DFT results

When tetragonal SnO2 (P42/mnm) with 6.25% of the Sn atoms replaced by Hf (1.7×10²¹ cm⁻³) (neutral dopants on a regular lattice, r2SCAN cell of the dopant-free crystal, SOC off) is calculated with HSE06 on r²SCAN geometries (remark: this method missed its lab check), the calculated doping-induced band gap change between the host-like band edges is 0.234 eV.

We ran LAK on r²SCAN geometries on In2O3 (cubic, Ia-3) with 6.25% Si occupancy of the In sublattice (1.9×10²¹ cm⁻³) (neutral dopant in a periodic supercell, site coordinated by 6 O, undoped r2SCAN lattice parameters, site symmetry -3, without SOC) (remark: the same calculation in HSE06 missed its lab check; another form is close in energy, and other methods may prefer it) and found that its calculated doping-induced band gap change between the host-like band edges is -0.131 eV.

We ran HSE06 on r²SCAN geometries on Hf-substituted β-Ga2O3 (C2/m, Hf on Ga sites, Hf/(Hf+Ga) = 4.17 at.%, 1.6×10²¹ cm⁻³) (neutral dopant in a periodic supercell, site coordinated by 6 O, undoped r2SCAN lattice parameters, Cs site symmetry, without SOC) (remark: this method missed its lab check) and found that its calculated doping-induced band gap change between the host-like band edges is -0.043 eV.

When SiGe (F-43m) with In on 3.12% of the Ge sites (7.3×10²⁰ cm⁻³) (ordered alloy, periodic array of neutral dopants, at the undoped r2SCAN lattice, no spin-orbit coupling) is calculated with LAK on r²SCAN geometries (remark: the same calculation in HSE06 missed its lab check), the calculated doping-induced band gap change between the host-like band edges is -0.115 eV.

When cubic In2O3 (space group Ia-3) in which W replaces 3.12% of the In atoms (9.5×10²⁰ cm⁻³) (neutral dopant in a periodic supercell, site coordinated by 6 O, undoped r2SCAN lattice parameters, site symmetry 2, without SOC) is calculated with HSE06 on r²SCAN geometries (remark: this method missed its lab check; another form is close in energy, and other methods may prefer it), the calculated doping-induced band gap change between the host-like band edges is -0.026 eV.

When 3C-SiC (F-43m) with Te on 3.7% of the Si sites (1.8×10²¹ cm⁻³) (periodic array of neutral dopants, at the undoped r2SCAN lattice, site symmetry -43m, no spin-orbit coupling) is calculated with TASK on r²SCAN geometries (remark: the same calculation in HSE06 missed its lab check; another form is close in energy, and other methods may prefer it), the calculated doping-induced band gap change between the host-like band edges is -0.204 eV.

When hexagonal ZnO (P63mc) with Ga substituting for 6.25% of the Zn atoms (2.6×10²¹ cm⁻³) (neutral dopants on a regular lattice, r2SCAN cell of the dopant-free crystal, SOC off) is calculated with DFT (r2SCAN) (remark: the same calculation in HSE06 missed its lab check), the calculated doping-induced band gap change between the host-like band edges is -0.187 eV.

We ran TASK on r²SCAN+rVV10 geometries on 2H-MoS2 (P63/mmc) doped on the S site to P/(P + S) = 6.25% (2.3×10²¹ cm⁻³) (bulk layered structure, periodically repeated neutral impurities, r2SCAN+rVV10 lattice of the pure host, spin-orbit coupling not included) (remark: the same calculation in HSE06 missed its lab check; the band edge that is followed isn't the host's outermost in this method) and found that its calculated doping-induced band gap change between the host-like band edges is -0.294 eV.

We ran DFT (r2SCAN) on InGaZnO4 (R3m) with Al on 25% of the Ga sites (3.1×10²¹ cm⁻³) (crystal with Ga and Zn in separate layers, periodic array of neutral dopants, at the undoped r2SCAN lattice, no spin-orbit coupling) (remark: the same calculation in HSE06 missed its lab check) and found that its calculated doping-induced band gap change between the host-like band edges is 0.137 eV.

We ran DFT (r2SCAN) on Si3Ge (P-4m2) with Al on 0.694% of the Si sites (2.5×10²⁰ cm⁻³) (ordered alloy, periodic array of neutral dopants, site beside 2 Si and 2 Ge, at the undoped r2SCAN lattice, site symmetry mm2, no spin-orbit coupling) (remark: the same calculation in HSE06 missed its lab check; another form is close in energy, and other methods may prefer it) and found that its calculated doping-induced band gap change between the host-like band edges is -0.037 eV.

When bulk SiGe (F-43m) in which 0.926% of the silicon sites are occupied by phosphorus (impurity density 2.2×10²⁰ cm⁻³) (ordered alloy, neutral dopants in a periodic supercell, undoped r2SCAN lattice parameters, without SOC) is calculated with LAK on r²SCAN geometries (remark: the same calculation in HSE06 missed its lab check), the calculated doping-induced band gap change between the host-like band edges is -0.008 eV.

We ran LAK on r²SCAN geometries on 0.781 at.% Si-substituted Ge (Fd-3m, impurity density 3.4×10²⁰ cm⁻³) (non-SOC calculation, ordered array of neutral impurities, host at its undoped r2SCAN lattice constants, conduction band edge defined at L) (remark: the same calculation in HSE06 missed its lab check) and found that its calculated doping-induced band gap change between the host-like band edges is 0.006 eV.